Calculated properties

Calculations on a surface Hf atom (bonded to 6 O, and to C of the adsorbate; 1.6 Å below the adsorbate-free surface's top heavy atom) beside the adsorbed product of the step Ni(CO)4 → Ni(CO)3* + CO on hydroxylated monoclinic HfO2(-111) surface (2.3 terminal OH/nm², 2.3 bridging OH/nm²) (coverage 0.76 per nm²) with r2SCAN on r2SCAN+rVV10 geometries (remark: the product may have lower forms) yield a ground-state partial charge on Hf from Bader analysis of 2.62 e.